At the HSE06 + SOC level, electrons as charge carriers in CsPO3 (cesium metaphosphate) (Pnma) shows a 300 K Seebeck coefficient when doped to 1e+18 carriers per cubic centimeter of -398 uV/K, a 300 K Seebeck coefficient when doped to 1e+19 carriers per cubic centimeter of -208 uV/K and a 300 K Seebeck coefficient when doped to 1e+20 carriers per cubic centimeter of -66 uV/K.